First-principles data

We ran rev-vdW-DF2 on GaAlTe3 (space group No. 36) and found that its volume per atom is 29.5 Å³ per atom.